formula & system & method & remark & result \\
\hline
reaction AlH(N(CH3)2)2* → Al(N(CH3)2)2* + H* on Al-terminated θ-CuAl2(001) & - & rev-vdW-DF2 & this method missed its lab check & activation energy (E$_{a}$) relative to the adsorbed reactant state 0.83 eV; apparent activation energy relative to the gas-phase reactant -1.84 eV \\
HfO$_{2}$:Al (Pca2₁, 6.25% cation-site substitution, 1.56% of O sites vacant for charge balance) & (111) thin film under -1% biaxial strain, one quasirandom Hf$_{30}$Al$_{2}$O$_{63}$ supercell & DFT-PBEsol & not checked against measurements & unit-cell dimension a 5.197 Å; b-axis lattice parameter 4.989 Å; c 5.006 Å \\
regular Al-O bonding site near the all-amorphous interface of ZrO$_{2}$ on Al$_{2}$O$_{3}$ & 1.0 Å into the amorphous Al2O3 from interface 1, total charge 0, reaction: among the atoms of Al-O + HF, a step that breaks Zr-F, Zr-F, O-Al, O-H and Al-O and forms O-H, Al-F and Al-F & RPBE + transition-state theory with a kT/h prefactor & one path at one site in one model; a more direct path may be much lower; an end point may not be fully relaxed; not checked against measurements & log10 k$_{f}$ (k$_{f}$ in s⁻¹, ZPE-corrected) at 125 °C -6.8; log10 k$_{f}$ (k$_{f}$ in s⁻¹, ZPE-corrected) at 400 °C 1.5; log10 k$_{r}$ (s⁻¹, ZPE-corrected, T = 125 °C) -7.3; log10 k$_{r}$ (s⁻¹, ZPE-corrected, T = 400 °C) 1.2 \\
otherwise clean silicon (001) surface with 2×1 periodicity and a single germanium atom immediately below the reaction site & reaction BH2* → BH* + H* (decomposition of an adsorbed fragment; the group's H moves to a surface Si atom that is three or more bonds from its site, and its B atom bonds to a surface Si atom that is two bonds from its site) at the two atoms of one dimer (Si-BH2 and Si-H), 2.36 nm² surface cell & RPBE//r2SCAN+rVV10 & r2SCAN+rVV10 missed its lab check on barriers; a spin crossing wasn't calculated; a structure isn't fully relaxed; the path was followed in a higher electronic state; the surface rearranged as it relaxed & activation energy 1.91 eV; ΔE‡_rev 2.19 eV \\